antipolar orthorhombic (Pbca) ZrO2 with La on 6.25% of the cation sites and compensating vacancies on 1.56% of the O sites (clamped to the polar phase's (001) plane at 0% biaxial strain, in its own lowest orientation, one quasi-random Zr30La2O63 cell) was studied in r2SCAN+rVV10, where its average volume per cation equals 34.47 Å³ and its mean of the two in-plane normal stresses (positive in tension) equals 1.5 GPa. Within DD-PBE0 on HSE06 geometries, a substitutional Al impurity at the Hf site adjacent to the H interstitial in ferroelectric orthorhombic HfO2 (charge -1, spin 1/2, about C1 symmetry, nucleus: Hf with 7 O at 2.04 to 2.26 Å, 3.22 Å from the atom with the most spin) (remark: this charge is never the stable one; the electron may be partly the host's own) is found to have an atomic spin population (Voronoi partitioning) of 0.216 electrons. The band of the symmetric C-H stretch of CH2 bonded to C and Ru (2 modes per cell) at the reacting site after the step Ru(dmbd)(CO)3 → Ru(dmbd)(CO)2* + CO* (dmbd = 2,3-dimethylbutadiene) on uncovered (110) face of tungsten (supercell cross-section 1.1 nm²) was studied in rev-vdW-DF2 (remark: not checked against measurements; the product may have lower forms), where its integrated IR absorption intensity per cell, polarised along the surface normal equals 6.6 km/mol. Within r²SCAN, an O atom (bonded to 1 In and 3 Zn; 2.96 Å from the defect) at an O vacancy holding one H (charge +1; as H on metal; the missing O was bonded to 1 In and 2 Zn; nearest metals Zn at 1.9 Å, Zn at 2.0 Å, In at 2.3 Å, Zn at 2.8 Å and Zn at 3.1 Å) in In-Ga-Zn oxide (amorphous, 5:1:6 metal atomic ratio) (remark: not checked against measurements; a learned potential made the glass; includes a lasting rearrangement of the glass; without the cell's charged background, about 0.2 eV higher per unit of positive charge; with the core hole its sign may differ) is found to have an O 1s BE shift (initial state only) vs. mean O BE of the defect-free film of 0.23 eV and an O 1s BE shift (initial state only, same atom, defective minus pristine) of 0.11 eV. Within rev-vdW-DF2, the reaction SiH2Cl2* → SiHCl2* + H* on Si-terminated IrSi(011) (axes b < a < c) precovered with 8.9 Cl per nm² (cell cross-section 1.57 nm^2) (remark: this method missed its lab check on clean surfaces' barriers) is found to have an activation energy from the adsorbed reactant of 0.89 eV, a transition-state energy referenced to the vapour-phase reactant of 0.57 eV and an E_TS(covered) − E_TS(clean), both relative to the gas phase of 0.98 eV. the reaction 1/2 [CoCl2]2(g) + 1/2 Si2H6(g) → Co(s) + SiCl2(g) + 3/2 H2(g) was studied in ωB97M-V with measured sublimation enthalpies (remark: this method missed its lab check), where its enthalpy change of the reaction at 298 K equals -0.52 eV. Within optB88-vdW//rev-vdW-DF2, the reaction SiH2I2* → SiHI2* + H* on Ru/Si-terminated CsCl-type RuSi(110) precovered with 5.1 I per nm² (0.97 nm² cell) (remark: not checked against measurements; the layer rearranges into a higher form than its reference, and a lower one may exist) is found to have a ΔE_rxn (species adsorbed separately) of 0.12 eV. Within r2SCAN+rVV10, a single Co adatom on Mo(110) with Zr in a quarter of its top layer (remark: functionals disagree on its spin; the added element's arrangement is assumed) is found to have a shortest distance to an Mo atom at the transition state of the lowest-barrier hop of 2.32 Å, a height h at the TS of the most favorable hop, above the top atom of the clean surface of 1.81 Å, a Bader charge at the saddle point of the lowest-barrier hop of -0.24 e and a magnitude of the adatom's Hirshfeld magnetic moment (spin only) at the easiest hop's transition state of 2.02 μ_B. Within rev-vdW-DF2, the reaction RuCp2* → Ru(cyclo[CCHCHCHCH])(Cp)* + H* on Ru(10-15) precovered with 8.9 CO per nm² (1.69 nm² cell) (remark: this method missed its lab check on clean surfaces' barriers; an adsorbate's ring lies on the surface, and has nearly left its metal) is found to have an activation energy from the adsorbed reactant of 1.07 eV. Within harmonic transition-state theory on RPBE//rev-vdW-DF2, the reaction Pt(CH3)2(CO)2* + O* → Pt(CH2)(CH3)(CO)2* + OH* on Pt(111) is found to have a log10 of the forward rate constant in s⁻¹ at 200 °C, per site at unit coverages of -4.5, a log10 of the forward rate constant in s⁻¹ at 300 °C, per site at unit coverages of -1.5 and a log10 of the forward rate constant in s⁻¹ at 400 °C, per site at unit coverages of 0.6. Within r2SCAN-D4//ωB97X-D3(BJ), the gas-phase dissociative ionization e⁻ + VO(OEt)3 → V(OEt)3 + O⁺ + 2 e⁻ (remark: not checked against measurements) is found to have a reaction threshold energy from thermochemistry at 0 K of 20.52 eV. Within r²SCAN, a Zn atom (bonded to 5 O; to 4 O without the defect; 3.81 Å from the defect) at an O vacancy holding one H (charge -1; as H on metal; the missing O was bonded to 2 Ga and 1 Zn; nearest metals Ga at 1.8 Å, Ga at 1.9 Å, Ga at 3.1 Å, Ga at 3.1 Å and Zn at 3.3 Å) in amorphous gallium zinc oxide with an atomic Ga:Zn ratio of 2:1 (remark: such values missed their lab check; a learned potential made the glass; metals trap two of the electrons) is found to have a ⁶⁷Zn NMR quadrupolar coupling parameter C_Q of -28.2 MHz and a η (EFG) of 0.79. the P63mc phase of ZnO incorporating 2.6×10²¹ Bi atoms per cm³ in place of 6.25% of its Zn atoms (periodically doped with neutral impurities, r2SCAN cell parameters from before doping, excluding SOC) was studied in r²SCAN (remark: not checked against measurements), where its Ē(Bi p, CB) − E_VBM equals 3.94 eV, its bottom of the Bi p level in the conduction band (above the valence band edge) equals 3.44 eV, its maximum energy of the Bi p level in the conduction band, relative to the valence band maximum equals 4.76 eV, its fractional occupation of the Bi p level in the CB equals 0.0 % and its share on Bi of the Bi p level in the conduction band equals 36 %. Within r2SCAN+rVV10//rev-vdW-DF2, the reaction Si(CH3)2(OCH(CH2N(CH3)2)(CH3))* → dmap* + Si(CH3)2* on Ni(111) (dmap: 1-dimethylamino-2-propoxide) (remark: not checked against measurements) is found to have a ΔE_rxn (species adsorbed separately) of 0.01 eV. Li/Al co-doped zinc-blende ZnO (8.33% Li and 8.33% Al, as fractions of cation sites) (fully relaxed, single Zn40Li4Al4O48 SQS) was studied in r²SCAN (remark: not checked against measurements), where its lattice constant a equals 4.517 Å. Within r²SCAN, a substitutional In impurity at the Ga site adjacent to a substitutional Mg impurity at the Ga site in alpha-GaN (charge -1, Cs symmetry, local vibrational mode: the highest of 3, in a phonon gap) (remark: its lab check passed, but had no case like this) is found to have a harm. freq. of 376 cm^-1 and a harmonic vibrational wavenumber after ²⁴Mg → ²⁶Mg substitution of the defect Mg atom of 370 cm^-1. Fe on Ru's site in RuTi (Pm-3m) was studied in r²SCAN, where its Bader charge on Fe equals -0.96 e, its magnetic moment on the Fe atom equals 0.67 μ_B, its relaxation volume equals -2.8 Å³, its shortest Fe-Ti interatomic distance equals 2.63 Å and its shortest Fe-Ru interatomic distance equals 3.05 Å. Within RPBE//rev-vdW-DF2, the reaction HI* → H* + I* on Ir(111) precovered with 1.9 (Cp) per nm² (cell cross-section 1.61 nm^2) (remark: not checked against measurements; the layer rearranges into a lower form than its reference; the layer has a lower arrangement that the search missed) is found to have a ΔE_rxn (species adsorbed separately) of -1.40 eV. O interstitial defect in the vicinity of the monoclinic ZrO2(001)/a-SiO2 interface (3.6 Å into the monoclinic ZrO2 from interface 1, bonded to 1 O + 3 Zr at charge +2, bonded to 3 Zr at charge -2) was studied in HISS (remark: one site in one model; a metastable level in HSE06; includes a wider rearrangement of the stack; the defect moves or rebonds away from this site; its depth differs with its charge; the same calculation in HSE06 missed its lab check), where its thermodynamic transition level ε(-1/-2) referenced to the valence band maximum of monoclinic ZrO2 equals 1.13 eV. A substitutional Ni impurity at the Bi site in rhombohedral Bi2Se3 was studied in DD-RSH-CAM (remark: a further charge may be stable; this method missed its lab check), where its highest stable charge state equals 0.00 e and its lowest stable charge state equals -1 e. Si2Cl6 adsorbed on the Si-terminated NiSi2(111) surface pre-covered by 7.8 Cl nm⁻² (cell cross-section 1.15 nm^2) was studied in rev-vdW-DF2 (remark: this method missed its lab check on clean surfaces), where its E_ads (negative if bound) equals -0.35 eV and its change in adsorption energy relative to the clean surface (positive = weaker binding) equals 0.15 eV. a vacancy of B beside O on N's site in free-standing monolayer h-BN was studied in HSE (remark: the conduction band edge is a weakly bound state; such values missed their lab check), where its (0/-) level's depth below the conduction band minimum equals 2.77 eV. N_O near the SiO2/Si3N4 interface (5.2 Å into the amorphous SiO2 from interface 2, at a site bonded to 2 Si, Fermi level at the VBM of amorphous Si3N4, against N2 molecules and O2 molecules) was studied in HSE (remark: one site in one model; not checked against measurements), where its ΔH_f (q = +1) equals 6.41 eV and its ΔH_f (q = 0) equals 5.31 eV. S interface diffusion at the Mo(110) ∥ TiN(111) CSL interface (Ti termination) (domain-matched at 14:13 surface unit cells, 0.8° twist, TiN carrying strains of 0.2% and -2.7%) was studied in RPBE (remark: the same calculation in r2SCAN missed its lab check; an idealized interface), where its segregation energy relative to the most stable site in bulk Mo (negative = favourable) equals -1.28 eV.